Er-Pt compound Er2Pt (Pnma) by DFT (r2SCAN) => bare conduction-electron plasma energy Ep 2.64 eV, minimum principal-axis bare plasma energy ħω_p,min 1.87 eV, lowest plasmon energy ħω_pl 13.63 eV, solar absorptance of an opaque sample 48 %, daylight transmittance of a 10 nm film 27 %, width of the hyperbolic region 0.00 eV
terbium cobalt silicide (TbCo9Si4) (I4/mcm) by DFT (r2SCAN) => bare conduction-electron plasma energy Ep 2.43 eV, minimum principal-axis bare plasma energy ħω_p,min 2.29 eV, lowest plasmon energy ħω_pl 18.75 eV, −ε1/ε2 at 633 nm 0.19, solar absorptance of an opaque sample 41 %, daylight transmittance of a 10 nm film 26 %
Fe-Ni compound Fe3Ni5 (Cmmm) by DFT (r2SCAN) => bare conduction-electron plasma energy Ep 6.58 eV, minimum principal-axis bare plasma energy ħω_p,min 6.51 eV, lowest plasmon energy ħω_pl 11.64 eV, −ε1/ε2 at 633 nm 0.25, solar absorptance of an opaque sample 33 %, daylight transmittance of a 10 nm film 17 %
La-Sc compound LaSc (P4/mmm) by DFT (r2SCAN) => bare conduction-electron plasma energy Ep 4.33 eV, minimum principal-axis bare plasma energy ħω_p,min 3.98 eV, lowest plasmon energy ħω_pl 11.24 eV, −ε1/ε2 at 633 nm 0.38, solar absorptance of an opaque sample 37 %, daylight transmittance of a 10 nm film 26 %
Pt5Cu4Al (P4/mmm) by DFT (r2SCAN) => bare conduction-electron plasma energy Ep 4.65 eV, minimum principal-axis bare plasma energy ħω_p,min 4.43 eV, lowest plasmon energy ħω_pl 18.66 eV, −ε1/ε2 at 633 nm 0.44, solar absorptance of an opaque sample 35 %, daylight transmittance of a 10 nm film 25 %
Y-Pd-Cu compound YPd3Cu8 (P3m1) by DFT (r2SCAN) => bare conduction-electron plasma energy Ep 3.98 eV, minimum principal-axis bare plasma energy ħω_p,min 3.49 eV, lowest plasmon energy ħω_pl 8.34 eV, −ε1/ε2 at 633 nm 0.41, solar absorptance of an opaque sample 36 %, daylight transmittance of a 10 nm film 25 %
Zr2Rh5Ir (Pbam) by DFT (r2SCAN) => bare conduction-electron plasma energy Ep 5.28 eV, minimum principal-axis bare plasma energy ħω_p,min 5.08 eV, lowest plasmon energy ħω_pl 9.98 eV, −ε1/ε2 at 633 nm 0.36, solar absorptance of an opaque sample 37 %, daylight transmittance of a 10 nm film 25 %
La-Ru-Ga compound LaRuGa2 (Pnma) by DFT (r2SCAN) => bare conduction-electron plasma energy Ep 1.69 eV, minimum principal-axis bare plasma energy ħω_p,min 1.09 eV, lowest plasmon energy ħω_pl 14.41 eV, solar absorptance of an opaque sample 47 %, daylight transmittance of a 10 nm film 21 %, width of the hyperbolic region 0.00 eV